{"compound": "Li2Se2SnTe2Zn", "space_group": "C2", "system": "on the lattice of Li2CdSnSe2Te2", "method": "r²SCAN", "remark": "doubtful", "mean high-frequency relative permittivity": 6.581, "orientationally averaged refractive index in the long-wavelength limit": 2.565}
{"compound": "ilmenite-type ZnTiO3", "space_group": "R-3", "method": "r²SCAN", "ΔEf [eV/atom]": -2.7, "experiment": "formation enthalpy -309.1 kcal/mol (298 K)"}
{"compound": "CuNi2Ta", "space_group": "Pmmm", "system": "on the lattice of TaPt2Cu", "method": "r²SCAN", "lowest optical phonon frequency at Γ (imaginary shown as negative) [cm^-1]": 63.19}
{"compound": "Ir10TaV", "space_group": "C2/m", "method": "PET-OMat-S (machine-learned potential)", "Voigt–Reuss–Hill shear modulus [GPa]": 193.2, "Young's modulus E in the Hill approximation [GPa]": 483.3, "highest Γ-point phonon frequency of the simulation cell [cm^-1]": 226.0, "formation energy referenced to the Cmmm phases of VIr5 and TaIr5 [meV atom⁻¹]": 8.020, "Poisson's ratio (Voigt–Reuss–Hill average)": 0.251, "isotropic aggregate VP [km/s]": 5.339}